{"compound": "Zr3InN", "space_group": "Cmcm", "method": "LDA", "V/N [A^3/atom]": 17.6}
{"compound": "SrAl2SiO3N2", "space_group": "P212121", "method": "r²SCAN", "E_form [eV/atom]": -2.44}